Simulation summary

crystal  symmetry  system  theory  remark  relative permittivity ε_r (electronic contribution, averaged over directions)  polarization-averaged long-wavelength refractive index
Cs2AuAs  Cmcm  -1.5% biaxial strain in the (001) plane  PBEsol  doubtful  7.627  2.762
ordered ZnSe0.25S0.5Te0.25  #8  -  PBEsol  doubtful  7.188  2.681